{"formula": "Rh3Ti2Y", "sg": "P4/mmm, no. 123", "xc": "SCAN", "calculated VBM–CBM gap [eV]": 0.0}
{"formula": "GaRu3", "sg": "Fm-3m, no. 225", "xc": "DFT-PBEsol", "E_form [eV/atom]": 0.1}
{"formula": "GaB2P3", "sg": "P3m1, no. 156", "xc": "SevenNet-0 (machine-learned potential)", "E_form [eV/atom]": -0.2}
{"formula": "IrKSe2", "sg": "R3m, no. 160", "xc": "DFT-PBEsol", "average volume per atom [Å^3/atom]": 23}
{"formula": "Ba2ScO3F", "sg": "P4/nmm", "case": "on the lattice of Ba2YO3F", "xc": "DFT-PBEsol", "static dielectric constant": 58}
{"formula": "Al2SeSBr2", "sg": "P-1, no. 2", "xc": "r²SCAN+D3(BJ)-ATM", "E_form [eV/atom]": -1.3}
{"formula": "Al2InBP4", "sg": "R3m, no. 160", "case": "under 16 GPa", "xc": "hybrid DFT (HSE06)", "calculated minimum direct energy gap [eV]": 0.919}
{"formula": "Pb3ZnSTe2Se", "sg": "Pm", "case": "-1.2% uniaxial strain along [001]", "xc": "DFT (r2SCAN)", "average volume per atom [Å^3/atom]": 31}
{"formula": "Mg2SiGeP4", "sg": "I-4", "xc": "hybrid DFT (HSE06)", "average volume per atom [Å^3/atom]": 21}
{"formula": "Sb4AlNAs4", "sg": "I-4, no. 82", "case": "+1% uniaxial deformation along [110], cell otherwise fixed", "xc": "hybrid DFT (HSE06)", "E_strained − E_unstrained [meV atom⁻¹]": 0.473, "σ (uniaxial, tension positive) [GPa]": 0.620}
{"formula": "Ru2CaGeP", "sg": "I4mm, no. 107", "xc": "DFT (r2SCAN)", "E_form [eV/atom]": -0.8}
{"formula": "AlCaAsO", "sg": "P63mc, no. 186", "xc": "DFT (r2SCAN)", "remark": "without LO-TO splitting", "highest Γ-point phonon frequency [cm-1]": 796}
{"formula": "Sc3PtRh2Ga3", "sg": "P-62m", "xc": "PET-OMAD-S (machine-learned potential)", "E_form [eV/atom]": -0.9}
{"formula": "SrPt5", "sg": "P6/mmm", "case": "+2.4% biaxial strain in the (10-10) plane, other dimensions held", "xc": "TASK", "electronic density of states near the Fermi level (within about 0.2 eV) [states/eV per atom]": 0.585}
{"formula": "TiO2(B)", "sg": "C2/m", "xc": "DFT-PBEsol", "calculated minimum direct energy gap [eV]": 2.996, "expt.": "TiO2 (anatase, I41/amd): smallest direct gap = 3.5 eV"}
{"formula": "Ca2MgPd2", "sg": "C2/m", "xc": "SOGGA", "average volume per atom [Å^3/atom]": 22}
{"formula": "Pb2Cd2SeS3", "sg": "C2, no. 5", "xc": "DFT (LDA)", "average volume per atom [Å^3/atom]": 23}
{"formula": "TaP", "sg": "I41md, no. 109", "case": "-0.8% biaxial strain parallel to (001)", "xc": "vdW-DF2", "min. optical phonon freq. at Γ (imag. as negative) [cm-1]": 126.7}
{"formula": "Pd6Ti2ZrMg3", "sg": "Immm, no. 71", "xc": "DFT (r2SCAN)", "E_form [eV/atom]": -0.6}
{"formula": "wolframite-type WZnO4", "xc": "hybrid DFT (HSE06)", "calculated VBM–CBM gap [eV]": 4.4}
{"formula": "Bi2CoO6", "sg": "P-31m, no. 162", "case": "uniaxial [0001] strain of +0.8%", "xc": "LDA+U", "electronic density of states near the Fermi level (within about 0.2 eV) [states/eV per atom]": 0.185, "spin polarization P close to the Fermi level [%]": -93.59, "maximum local spin moment [Bohr magnetons]": 2.668}
{"formula": "SnCuIrHf", "sg": "I-4m2, no. 119", "xc": "DFT (r2SCAN)", "E_form [eV/atom]": -0.5}
{"formula": "Ag2GeMoN4", "sg": "I-4, no. 82", "xc": "MACE-MPA-0 (machine-learned potential)", "C11 [GPa]": 93.25, "C12 [GPa]": 62.02, "C13 [GPa]": 63.61, "C33 [GPa]": 97.68, "C44 [GPa]": -33.36}
{"formula": "In2HgCu2Se5", "sg": "Cm, no. 8", "xc": "MACE-MPA-0+D3(BJ) (machine-learned potential)", "shear modulus (VRH average) [GPa]": 15.66, "VRH-averaged elastic modulus E [GPa]": 42.99, "ν (Hill average)": 0.373, "speed of sound (longitudinal, polycrystalline) [km/s]": 3.522, "polycrystalline transverse sound velocity [km/s]": 1.585, "θ_D from the mean sound velocity [K]": 181.1}